1. HfGe5N8 (space group F-43m): mBEEF energy relative to the composition-weighted average of Ge₃N₄ and Hf₃N₄ in their Fd-3m forms 88.71 meV per atom